Computed values

tetragonal InAlSb2 (space group P-4m2); PBE (remark: doubtful); lowest optical phonon at the zone centre (negative if imaginary): 32.80 cm⁻¹
aluminum arsenide, uniaxial [001] strain of +3%; PBE; static dielectric constant: 11.8 [observed: unstrained AlAs (zincblende, F-43m): static permittivity 10.1 (298 K)]
orthorhombic Ti3TaSi4 (space group Pmmm); PBEsol; volume: 14.5 Å³/atom
trigonal silicon carbide (space group P3m1), +1.2% (10-10) biaxial strain; HSE06@PBE; calculated band gap: 2.52 eV [observed: unstrained SiC (6H, P63mc): band gap 3.02 eV (indirect)]